Computed values

| Crystal | Theory | Remark | Result |
|---|---|---|---|
| protolytic elimination of H2 from RhH(CO)4 + HBr to form RhBr(CO)4 in the gas phase | ωB97M-V//ωB97X-D3(BJ) | this method missed its lab check on transition metals' reaction enthalpies | reaction enthalpy at 298 K -17.4 kJ/mol; Gibbs energy of reaction at 100 °C and 1 bar -8.0 kJ/mol; Gibbs energy of reaction at 200 °C and 1 bar -5.5 kJ/mol; Gibbs energy of reaction at 300 °C and 1 bar -3.1 kJ/mol; Gibbs energy of reaction at 400 °C and 1 bar -0.8 kJ/mol |
| protolytic elimination of HF from W(CH3O)F5 + CH3OH to form W(CH3O)2F4 in the gas phase | PW6B95-D3(BJ)//ωB97X-D3(BJ) | the same calculation in ωB97M-V missed its lab check on transition metals' reaction enthalpies | reaction enthalpy at 298 K -8.7 kJ/mol |